Compound  Space group  System  Method  Remark  Result
molybdenum diphosphide (MoP<sub>2</sub>)  C2/m  -2.4% uniaxial strain parallel to [001]  PET-OMat-S (machine-learned potential)  -  E<sub>strain</sub> 6.313 meV atom⁻¹; tension-positive uniaxial stress -5.426 GPa
Ta<sub>3</sub>Co<sub>5</sub> intermetallic  Cmmm  ε = -3.6% along [010], all other strain components zero  r2SCAN  doubtful  E<sub>strain</sub> 20.56 meV atom⁻¹
europium hydride chloride (EuHCl)  P4/nmm  +0.5% uniaxial strain parallel to [110]  PET-OMat-S (machine-learned potential)  -  E<sub>strain</sub> 0.097 meV atom⁻¹; tension-positive uniaxial stress 0.325 GPa
HfZr<sub>2</sub>Pt<sub>4</sub>Bi<sub>4</sub> intermetallic  I-42m  under +3.38% shear between [100] and [001]  HSE06  -  E<sub>strain</sub> 4.451 meV atom⁻¹; τ 1.733 GPa
UMn<sub>2</sub>Ge<sub>2</sub> (uranium manganese germanide)  I4/mmm  under biaxial strain of +2.4% in the (001) plane  MACE-MPA-0 (machine-learned potential)  -  E<sub>strain</sub> 6.641 meV atom⁻¹; average of the two in-plane principal stresses (tension taken as positive) 2.609 GPa
Al5GaP5As  Pmm2  +2.25% shear strain between [001] and [010]  PET-OMAD-S (machine-learned potential)  -  E<sub>strain</sub> 1.736 meV atom⁻¹; τ 1.205 GPa
Al<sub>2</sub>Ga<sub>2</sub>NP<sub>3</sub>  Cm  under biaxial strain of +1% in the (100) plane  PET-OMat-S (machine-learned potential)  -  E<sub>strain</sub> 2.281 meV atom⁻¹; average of the two in-plane principal stresses (tension taken as positive) 2.035 GPa
MgSSeZn  R3m  under biaxial strain of -2% in the (10-10) plane  CHGNet 0.3.0+D3(BJ) (machine-learned potential)  -  E<sub>strain</sub> 2.445 meV atom⁻¹; average of the two in-plane principal stresses (tension taken as positive) -0.776 GPa